DFT results

compound & symmetry & system & method & remark & result \\
\hline
nickel monoaluminide & Pm$\bar{3}$m, No. 221 & S on the Ni site & RPBE + defect scattering theory & not checked against measurements & residual resistivity increase per at.% of defects, dilute limit 12.8 μΩ cm per at.% \\
baddeleyite (zirconia) & - & Si in an interstitial position, in the lowest-energy configuration along its migration path & HSE06 & not checked against measurements & lowest principal value of the force dipole tensor at defect charge q = +4, Fermi level at the top of the valence band (positive when it dilates the crystal) 1.7 eV; middle of the three eigenvalues of the elastic dipole P, charge state q = +4, Fermi level pinned at the VBM, P > 0 for expansion 15.1 eV; P$_1$ in the +4 charge state for E$_F$ = E$_v$ (elastic dipole principal values ordered P$_1$ ≥ P$_2$ ≥ P$_3$, positive for dilatation of the crystal) 22.8 eV \\
gaseous InFI2 & - & - & HSE06-D3(BJ)//r2SCAN+rVV10 & only r2SCAN+rVV10 has a lab check's verdict & ΔE for 2 monomers → dimer, per dimer -1.91 eV \\
O at the asymmetric 60° grain boundary (-9 3 4)/(-5 -1 20) in C11b MoSi2 & - & lowest-lying configuration found, 3.32 solute atoms nm⁻² & r2SCAN & not checked against measurements; the solute changed the boundary's structure; a lower structure may exist & average segregation energy per solute atom relative to the most stable site in bulk MoSi$_2$ (negative if bound) -3.57 eV \\
surface reaction AlH(acac)(ads) → AlH(ads) + acac(ads) on Al/Ir-terminated IrAl(110) & - & acac: acetylacetonate & harmonic transition-state theory on optB88-vdW//rev-vdW-DF2 & the same calculation in rev-vdW-DF2 missed its lab check on barriers; a bond is so stretched that an adsorbate may be little more than its pieces; the saddle has no imaginary mode on a rigid slab; the surface itself rearranges; the barrier may be far too high, as the path may not begin at the reactant's lowest pose & log10 of the forward rate constant in s⁻¹ at 200 °C -8.7; log10 of the forward rate constant in s⁻¹ at 300 °C -5.4; log10 of the forward rate constant in s⁻¹ at 400 °C -3.1 \\
a 4-layer stack of InSe in AbbA BccB CaaC AbbA stacking & - & sites lettered from the bottom, anions in capitals & r2SCAN+rVV10 & not checked against measurements & binding energy per interface between layers 14.89 meV/Å²; electrostatic potential step Δφ across the slab (vacuum above minus below) -1.8 mV; vertical 2D polarization (up is positive) -0.016 pC/m \\
amorphous Al$_2$O$_3$ with 7.2 OH groups/nm² & - & Si atom (in C2H6ClSi; bonded to 2 C and Cl, and to O of the surface) of reacted SiMe2Cl2 (split into C2H6ClSi (on O) and Cl (with no bond to the surface)), areal coverage of 0.90 per square nanometer & r2SCAN ΔSCF on r2SCAN+rVV10 geometries & not checked against measurements; one small patch, and a learned potential made the glass; the surface is metastable, as it has a lower form; other products may be lower & core-level Si 2p3/2 binding-energy shift (relative to Si bonded to 2 C and 2 Cl in gaseous SiMe2Cl2) -0.85 eV; initial-state part of the Si 2p3/2 shift (relative to Si bonded to 2 C and 2 Cl in gaseous SiMe2Cl2) -0.20 eV; final-state (screening) part of the Si 2p3/2 shift (relative to Si bonded to 2 C and 2 Cl in gaseous SiMe2Cl2) -0.65 eV \\
amorphous In-Ga-Zn oxide (In:Ga:Zn = 4:1:1) & - & In atom (bonded to 6 O; 3.77 Å from the defect) at an O vacancy holding one H (charge +1; as H on metal; the missing O was bonded to 2 In and 2 Ga; nearest metals Ga at 1.8 Å, Ga at 2.0 Å, In at 2.3 Å, In at 2.4 Å and Ga at 3.4 Å) & HSE06 on r2SCAN geometries & such values missed their lab check, which had only other elements; a learned potential made the glass & C_Q (e²qQ/h) of ¹¹⁵In -200 MHz \\
zero-bias junction of FE ZrO$_2$(111) (Pca2_1) with N-terminated WN(0001) on both sides & - & 6 cation layers, mismatch taken up by straining the NiAs-type WN, abrupt interfaces, no domain walls, P = 0 taken at cubic fluorite & r2SCAN+rVV10 & not checked against measurements; an electrode reconstructed & out-of-plane polarisation at the film centre normalised to the bulk value 53 % \\
the reaction Rh(CH2CHCH2)(CO)2* + O* → Rh(CH2CHCH)(CO)2* + OH* on Rh(111) & - & - & rev-vdW-DF2 & this method puts whole depositions too far uphill & energy of reaction with all species adsorbed separately 0.11 eV \\
amorphous carbon-doped silicon oxide (SiCOH) with a methyl/Si molar ratio of one third (represented by Si$_{30}$C$_{10}$O$_{55}$H$_{30}$) & - & one H2O molecule, transition-state structure in the ring of 13 Si and 13 O forming one cell's limiting constriction, whose centre lies 1.35 Å from the nearest atom of the undistorted network, shortest contact 1.80 Å from guest H to host O & r2SCAN+rVV10 & the glass is a bond-switching model; one of the path's saddles is unconfirmed, so the barrier may be too low; a lower path may be missing & sum of the net Bader charges of the molecule's atoms -0.01 e; longest intramolecular bond length 0.971 Å; maximum atomic displacement of the glass 1.47 Å; energy cost of deforming the glass 0.31 eV \\
In-Ga-Zn oxide (amorphous, 5:1:6 metal atomic ratio) & - & O atom (bonded to 1 In, 1 Ga and 2 Zn at 1.92 to 2.15 Å), quenched sample no. 2, free of defects & LAK on r2SCAN geometries & such values missed their lab check; a learned potential made the glass & ¹⁷O C_Q -1.94 MHz \\
amorphous TiO2 with 4.1 OH per nm² & - & reaction [C2H3O2]* + Ru(tmm)(CO)3 → [C2H3O2]Ru(tmm)(CO)2* + CO (Ru(tmm)(CO)3 = tricarbonyl(trimethylenemethane)ruthenium) at a full inhibitor layer of acetic acid (bound by AcOH + OH* → C2H3O2* + H2O; 4.1 per nm²), 1.46 nm² cell & ωB97M-V//r2SCAN+rVV10 & not checked against measurements; its electronic state is in doubt; one patch of a glass that a learned potential made & reaction energy with the products still adsorbed, referenced to the separated reactants 0.40 eV; reaction energy including product desorption, relative to the separated reactants 0.68 eV \\
an isolated pair of neutral C and Sr atoms & - & lowest electronic state found & scalar-relativistic r2SCAN & - & energy gap between the two lowest electronic configurations found at 0.125 Å 0.82 eV; energy gap between the two lowest electronic configurations found at 0.15 Å 0.14 eV; energy gap between the two lowest electronic configurations found at 0.2 Å 0.45 eV; energy gap between the two lowest electronic configurations found at 0.25 Å 0.69 eV; energy gap between the two lowest electronic configurations found at 0.3 Å 0.21 eV; energy gap between the two lowest electronic configurations found at 0.35 Å 0.87 eV \\
Sb dissolved interstitially in amorphous silicon nitride SiN:H with 20% H & - & q = +1, E$_F$ = E$_g$/2 above the VBM, average of the lowest-energy sites of all cells & DD-PBE0 on r2SCAN geometries & not checked against measurements; the glass is a bond-switching model; the guest binds to a flaw of the glass in some cells & solution energy relative to a free antimony atom -0.05 eV \\
non-crystalline In$_2$O$_3$ & - & In atom (with a share of the trapped electrons; neighbours O at 2.07, 2.13 and 2.32 Å; nearest metal In at 2.99 Å; 2.37 Å from the defect) at an O vacancy holding one H (charge -1; as H on metal; the missing O was bonded to 3 In; nearest metals In at 2.1 Å, In at 2.4 Å, In at 2.5 Å, In at 3.2 Å and In at 3.6 Å) & HSE06 on r2SCAN geometries & such values missed their lab check, which had only other elements; a learned potential made the glass; it may ionize in a larger cell; metals trap two of the electrons, and in HSE06 such forms are almost never as stable as charge +1; includes a lasting rearrangement of the glass & C_Q (e²qQ/h) of ¹¹⁵In -405 MHz; quadrupole asymmetry parameter η 0.61 \\